Simulation summary

C7H13NO2 (space group P-1, No. 2) was studied in r2SCAN+rVV10, where its NN H–N separation equals 1.04 Å, its NN C–H separation equals 1.09 Å and its NN C–O separation equals 1.26 Å.

Within r2SCAN, Sc4RhAgAu2 (space group R-3m, No. 166) is found to have a position of the reflectivity dip of 500 nm and a reflectance at the local minimum of the reflection spectrum of 29 %.

CsCuPuTe3 (space group Cmcm, No. 63) was studied in r2SCAN+rVV10, where its hull distance equals 0.0 meV/atom, its atomization energy per atom equals 3.72 eV atom⁻¹, its crystallographic density D_x equals 6.58 g/cm³ and its DFT+SOC formation energy equals -1.033 eV atom⁻¹.

Within r2SCAN+rVV10, Ba2ZnSbS5 (space group Cmc2_1, No. 36) is found to have a N(E_F) including spin-orbit coupling of 0.31 per eV per atom.

ZnMn3N2 (space group P63/mmc) was studied in r2SCAN, where its net spin moment equals 0.0 μB per atom.

Within r2SCAN, Pd7AgSe2 (space group I4/mmm) is found to have an ε″ (interband, 0.5 eV) of 100, an ε″ (interband, 0.75 eV) of 58, an ε″ (interband, 1 eV) of 30, an ε″ (interband, 1.25 eV) of 27, an ε″ (interband, 1.5 eV) of 24 and an ε″ (interband, 2 eV) of 21.

KRuP (space group P4/nmm, No. 129) was studied in r2SCAN+rVV10, where its theoretical band gap equals 0.0 eV.

Within r2SCAN+rVV10, RuI2Cl (space group Amm2) is found to have an E_f of -0.4 eV atom⁻¹.